Simulation summary

Y2CO (space group R-3m), (10-10)-oriented surface, 6.0 Å slab
functional: DFT-PBEsol
vacuum work function: 3.45 eV

LaB5C (space group P4mm), (110)-oriented surface, 14.7 Å slab
functional: DFT (LDA)
vacuum work function: 4.88 eV

CoNiGeSi (space group P21), (001)-oriented surface, 4.5 Å slab
functional: DFT-PBE
vacuum work function: 4.40 eV

Co2InSb (space group C2/m), (100)-oriented surface, 6.0 Å slab
functional: DFT-PBEsol
vacuum work function: 4.31 eV